First-principles data

fcc Cu Σ5(001) twist GB with Al solute, 1.56 at/nm² of solute / r²SCAN (remark: this method missed its lab check) / most negative segregation energy among the sites, from the most stable site in bulk Cu (negative = attractive) -0.10 eV